Calculated properties

At the r2SCAN on HSE06 geometries level, the Pt-O pair (Pt_Si–O_i) in diamond cubic Si (charge -1, spin 1/2, about Cs symmetry, nucleus: Pt with 4 Si at 2.29 to 2.34 Å, part of the defect and with the most spin) (remark: transition-metal guests' couplings missed their lab check; sensitive to the k-mesh; much of the isotropic part may be the PAW potential's error; rough, as it's sensitive to the k-mesh; the orbital term is left out, and may be large; in a test radical the isotropic part was over 25% off the all-electron value) shows an isotropic hyperfine interaction a_iso with platinum-195 of -469 MHz.